DFT results

the monoclinic TiGeSi (001) surface in #15 (4.4 Å thick layer) was studied in RPBE, where its DOS near EF (about ±0.2 eV) equals 0.701 states/eV per atom. Within PBE0@PBE, the magnesium oxide (110) surface (6.0 Å thick layer) is found to have a valence band maximum below the vacuum level of 6.45 eV. As measured, MgO (Fm-3m) has an ionisation energy of 6.7 eV (MIES). the cubic manganese (001) surface in #213 (7.4 Å thick layer) was studied in revPBE (remark: doubtful), where its DOS near EF (about ±0.2 eV) equals 1.517 states/eV per atom. Within DFT-PBEsol, substitutional P on the S site (P(S)) in tetragonal SrCu2S2 in #139 (on 1 of 10 sublattice sites) is found to have a ΔE_sub of 1.37 eV. Within DFT-HSE06, monoclinic SnPtS4 in #12 is found to have a calculated E_gap of 1.28 eV. Within SevenNet-0 (machine-learned potential), the (100) face of titanium dioxide(B) in #12 (5.9 Å thick layer) is found to have a surface energy γ of 0.40 J/m^2. In experiments on TiO2 (rutile, P42/mnm), the mean surface energy is 2.2 J/m² (anhydrous surface). Within HSE06@PBE, the trigonal calcium nitride hydride (10-10) surface in #164 (15.0 Å thick layer) is found to have a valence band maximum below the vacuum level of 2.68 eV. rhombohedral MgGePAs in #160 was studied in DFT-PBEsol, where its ΔHf equals -0.08 eV per atom.